First-principles data

An O atom (bonded to 2 In and 2 Ga; 3.98 Å from the defect) at interstitial H (charge -1; as H on metal; nearest metals Ga at 1.5 Å, Ga at 2.8 Å, Ga at 3.0 Å, Ga at 3.3 Å and In at 3.4 Å) in a-InGaO (In:Ga = 1:2) was studied in HSE06 on r²SCAN geometries (remark: such values missed their lab check; a learned potential made the glass; usually not the lowest form at this charge; the sign means little, as η is near 1), where its ¹⁷O quadrupole coupling C_Q (eQV_zz/h) equals -3.94 MHz.
Within HSE06 on r²SCAN geometries, an O atom (bonded to 3 Ga; 2.07 Å from the defect) at an O vacancy with two H 3.9 and 4.1 Å away (charge 0; as two H on metals; the missing O was bonded to 3 Ga; the metals nearest to the vacant site are Ga at 2.1 Å, Ga at 2.1 Å, Ga at 2.8 Å, Ga at 2.9 Å and Ga at 2.9 Å) in a-InGaO (In:Ga = 1:5) (remark: such values missed their lab check; a learned potential made the glass; includes a lasting rearrangement of the glass) is found to have a ¹⁷O quadrupole coupling C_Q (eQV_zz/h) of 5.97 MHz.
Within LAK on r²SCAN geometries, an O atom (bonded to 2 Ga and 1 Zn; to 3 Ga without the defect; 3.12 Å from the defect) at an O vacancy (charge +2; the missing O was bonded to 2 Ga and 1 Zn; nearest metals Zn at 2.2 Å, Ga at 2.4 Å, Ga at 2.9 Å, Zn at 3.3 Å and Ga at 3.3 Å) in amorphous Ga-Zn oxide (Ga:Zn = 5:1) (remark: such values missed their lab check; a learned potential made the glass; includes a lasting rearrangement of the glass) is found to have a ¹⁷O quadrupole coupling C_Q (eQV_zz/h) of 5.56 MHz.
Within LAK on r²SCAN geometries, an O atom (bonded to 2 In and 1 Ga; 3.27 Å from the defect) at an O vacancy holding one H (charge -1; as H on metal; the missing O was bonded to 1 In, 2 Ga and 1 Zn; nearest metals In at 1.6 Å, Ga at 2.0 Å, Ga at 2.1 Å, Zn at 2.7 Å and Ga at 3.5 Å) in non-crystalline In–Ga–Zn oxide with [In]:[Ga]:[Zn] = 2:3:1 (remark: such values missed their lab check; a learned potential made the glass; it may ionize in a larger cell; metals trap two of the electrons, and in HSE06 such forms are almost never as stable as charge +1) is found to have a ¹⁷O quadrupole coupling C_Q (eQV_zz/h) of 4.07 MHz.